First-principles data

| compound | system | functional | remark | result |
|---|---|---|---|---|
| gas-phase reaction Al(CH3CH(CH3)O)(CH3)2 + cyclo[NHSiH2NHSiH2] → Al(NHSiH2NHSiH2CH3)(CH3CH(CH3)O)(CH3) | second reactant: a molecular model of a silazane ring of two Si; surface modeled: silicon nitride | PBE0-D3(BJ)//ωB97X-D3(BJ) | not checked against measurements; the new group bends back onto the metal, which a surface may not allow; a structure keeps a stray imaginary mode | ΔH_rxn at 298 K -169.2 kJ mol⁻¹ |
| the gas-phase insertion Al(CH3)2Cl + SiF2 → Al(SiF2CH3)(CH3)Cl | - | CCSD(T)//ωB97X-D3(BJ) | - | ΔH_rxn at 298 K -128.2 kJ mol⁻¹ |
| homogeneous gas reaction MoCl4 + CH3 → MoCl3 + CH3Cl (abstraction route) | - | CCSD(T)//ωB97X-D3(BJ) | the same calculation in ωB97M-V missed its lab check on transition metals' reaction enthalpies | ΔH_rxn at 298 K -23.1 kJ mol⁻¹ |
| gas-phase reaction of RhH(CO)3 with SiH4 giving the oxidative-addition product RhH2(SiH3)(CO)3 | - | r²SCAN-D4//ωB97X-D3(BJ) | the same calculation in ωB97M-V missed its lab check on transition metals' reaction enthalpies | ΔH_rxn at 298 K -64.4 kJ mol⁻¹ |
| gas-phase reaction SiCl3(OtBu) → SiCl3(OH) + Me2C=CH2 | - | ωB97M-V//PBE0-D3(BJ) | not checked against measurements | enthalpy of reaction at 298 K 67.6 kJ mol⁻¹; Gibbs free energy change of the reaction at 298 K and 1 bar 12 kJ mol⁻¹; Gibbs free energy change of the reaction at 500 K and 1 bar -28 kJ mol⁻¹; Gibbs free energy change of the reaction at 700 K and 1 bar -67 kJ mol⁻¹ |
| protonolysis reaction NbCl5(g) + CH3OH(g) → Nb(CH3O)Cl4(g) + HCl(g) | - | r²SCAN-D4//ωB97X-D3(BJ) | the same calculation in ωB97M-V missed its lab check on transition metals' reaction enthalpies | ΔH_rxn at 298 K -38.7 kJ mol⁻¹ |
| gas-phase reaction Pt(MeCp)(CH3)3 → Pt(CH3)2 + cyclo[C(CH3)CHCH(CH3)CHCH] | - | ωB97M-V//PBE0-D3(BJ) | not checked against measurements | enthalpy of reaction at 298 K 146.2 kJ mol⁻¹ |
| gas-phase reaction HF → F + H | - | CCSD(T)//PBE0-D3(BJ) | not checked against measurements | enthalpy of reaction at 298 K 566.2 kJ mol⁻¹ |
| gas-phase protolysis Co(tmeda)Cl2 + HCOOH → Co(tmeda)(HCOO)Cl + HCl | tmeda: tetramethylethylenediamine | r²SCAN-D4//ωB97X-D3(BJ) | the same calculation in ωB97M-V missed its lab check on transition metals' reaction enthalpies | ΔH_rxn at 298 K 29.1 kJ mol⁻¹ |
| gas-phase reaction CHICO → CHCO + I | - | CCSD(T)//PBE0-D3(BJ) | - | enthalpy of reaction at 298 K 227.5 kJ mol⁻¹ |
| gas-phase reaction MoCl5 + SiH(OSiH3)3 → Mo(Si(OSiH3)3)Cl4 + HCl | second reactant: a molecular model of a hydride; surface modeled: silica | ωB97M-V//ωB97X-D3(BJ) | not checked against measurements; the new group bends back onto the metal, which a surface may not allow | ΔH_rxn at 298 K 6.3 kJ mol⁻¹; ΔG_rxn (100 °C, 1 bar) 25.1 kJ mol⁻¹; ΔG_rxn (200 °C, 1 bar) 29.3 kJ mol⁻¹; ΔG_rxn (300 °C, 1 bar) 33.3 kJ mol⁻¹; ΔG_rxn (400 °C, 1 bar) 37.0 kJ mol⁻¹ |
| gas-phase reaction GeBr4 + HF → GeFBr3 + HBr | - | ωB97M(2)//PBE0-D3(BJ) | - | enthalpy of reaction at 298 K 14.9 kJ mol⁻¹ |
| gas-phase reaction SiCl3(CH2CH2CH3) + SiF(OSiH3)3 → SiFCl2(CH2CH2CH3) + SiCl(OSiH3)3 | second reactant: a molecular model of a fluoride; surface modeled: silica | ωB97M-V//ωB97X-D3(BJ) | not checked against measurements | ΔH_rxn at 298 K 2.6 kJ mol⁻¹; ΔG_rxn (100 °C, 1 bar) -6.4 kJ mol⁻¹; ΔG_rxn (200 °C, 1 bar) -8.3 kJ mol⁻¹; ΔG_rxn (300 °C, 1 bar) -10.1 kJ mol⁻¹; ΔG_rxn (400 °C, 1 bar) -11.8 kJ mol⁻¹ |
| the gas-phase reaction TiCp(NMe2)3 + H2O → TiCp(NMe2)2(OH) + HNMe2 | - | ωB97M-V//PBE0-D3(BJ) | not checked against measurements | enthalpy of reaction at 298 K -55.4 kJ mol⁻¹; Gibbs free energy change of the reaction at 298 K and 1 bar -63 kJ mol⁻¹; Gibbs free energy change of the reaction at 500 K and 1 bar -69 kJ mol⁻¹; Gibbs free energy change of the reaction at 700 K and 1 bar -75 kJ mol⁻¹ |
| gas-phase reaction cyclo[CH(CH3)CH2CH2CH2CH2CH2] → cyclo[C(CH3)CH2CH2CH2CH2CH] + H2 | - | PBE0-D3(BJ) | not checked against measurements | enthalpy of reaction at 298 K 123.4 kJ mol⁻¹; reaction entropy at 298 K and 1 bar 135 J/(mol K) |
| gas-phase reaction Al(C2H5)2(dmap) → Al(CH3NCH2CH(CH3)O)(C2H5)2 + CH3 | dmap: 1-dimethylamino-2-propoxide | RPBE//PBE0-D3(BJ) | not checked against measurements | enthalpy of reaction at 298 K 236.8 kJ mol⁻¹ |